First-principles data

According to ωB97M-V/SMD//B3LYP-D4 with no outer waters, aqueous-phase [Ga(NH2OH)3(H2O)3]3+ (octahedral, singlet, ligand bound by 3 O on N, protonated at amine N ×3; ligand, in any protonation state: hydroxylamine) has a Wiberg bond order from Ga to the ligand's O on N of 0.48 and a Ga–OH2 Wiberg bond index of 0.37.